HfNb2 (#187) by rev-vdW-DF2 -> frequency of the lowest Γ-point optical mode (negative values denote imaginary frequencies) -95.22 1/cm
delta-gallium(II) selenide, -2% uniaxial strain along [11-20] by r2SCAN+D3(BJ) -> unit-cell edge length a 3.749 Å, length of lattice vector c 32.31 Å, theoretical density 5.086 g/cc, average nearest-neighbor distance 2.436 Å, shortest Ga nearest-neighbour distance 2.429 Å, maximum first-shell Ga–neighbour separation r_max 2.457 Å; vs lab value: unstrained GaSe (hexagonal, P63/mmc): density 5.03 g/cm³; unstrained GaSe (δ, P63mc): a = 3.755, c = 31.99 Å (single crystal, X-ray diffraction)
Ba2InPO6 (Fm-3m), on the lattice of Ba2InSbO6 by GGA-PBEsol -> frequency of the lowest Γ-point optical mode (negative values denote imaginary frequencies) -209.1 1/cm
hcp Fe (P63/mmc), +1.5% biaxial strain in the (11-20) plane by r²SCAN -> unit-cell edge length a 2.456 Å, length of lattice vector c 3.902 Å, theoretical density 9.204 g/cc, average nearest-neighbor distance 2.406 Å, shortest Fe nearest-neighbour distance 2.406 Å, maximum first-shell Fe–neighbour separation r_max 2.456 Å; vs lab value: unstrained Fe (α, Im-3m): density 7.87 g/cm³
HfMnAu4 (#12) by r²SCAN (remark: without LO-TO splitting) -> highest-frequency Γ mode without LO–TO splitting 184 1/cm
AgCuAl2S4 (#121) by GGA-PBEsol (remark: without LO-TO splitting) -> highest-frequency Γ mode without LO–TO splitting 445 1/cm
CdAsSe3 (#148), on the lattice of CdPSe3 by r2SCAN+D3(BJ) (remark: without LO-TO splitting) -> highest-frequency Γ mode without LO–TO splitting 305 1/cm
CrFeB2 (#38) by PBEsol+SOC -> mean density of states in a window of roughly ±0.2 eV centred on E_F 0.674 states/eV per atom, maximum atom-resolved spin moment 1.619 μB, magnitude of the largest atomic orbital magnetic moment 0.023 μB
MgLaCuP2 (#156) by HSE -> calculated E_g (direct) 1.845 eV
SrMoF6 (#12), +0.75% biaxial strain in the (100) plane by HSE03 -> maximum atom-resolved spin moment 1.255 μB
CaCo2SiGa (#107), on the lattice of CaCo2SiSb by r2SCAN+rVV10 -> calculated band gap 0.00 eV
Sc2Sn (#194) by vdW-DF-cx (remark: without LO-TO splitting) -> highest-frequency Γ mode without LO–TO splitting 243 1/cm